| Formula | System | Method | Remark | Isotropic ¹¹⁵In hyperfine coupling [MHz] | Principal ¹¹⁵In hyperfine value (smallest in size) [MHz] | Principal ¹¹⁵In hyperfine value (middle in size) [MHz] | Principal ¹¹⁵In hyperfine value (largest in size) [MHz] |
|---|---|---|---|---|---|---|---|
| InGaZnO4 in a low-density amorphous state at 4.75 g/cm³ | In atom (neighbours O at 2.07, 2.08, 2.12, 2.17 and 2.22 Å; nearest metal Ga at 2.84 Å; 5.06 Å from the defect) at an O vacancy (charge +1; the missing O was bonded to 1 In and 2 Ga; nearest metals In at 1.7 Å, Ga at 1.8 Å, Ga at 2.3 Å, Ga at 3.2 Å and Ga at 3.6 Å) | HSE06 on r2SCAN geometries | not checked against measurements; a learned potential made the glass; this method's Ga and In couplings were 30 to 70% too small in two measured radicals; the isotropic part lacks core polarization; this form is never the stable one in HSE06 | 273 | 267 | 267 | 287 |